Computed values

Formula; Symmetry; Functional; net magnetic moment μ [Bohr magnetons per atom]
rhombohedral CdTiO3; -; r2SCAN+rVV10; 0.00
ZrNi2B2; I4/mmm, No. 139; r2SCAN meta-GGA; 0.00
LiCo8Ni23; P4/mmm; r2SCAN meta-GGA; 1.01
K3NbSe4; Pnma; r2SCAN+rVV10; 0.00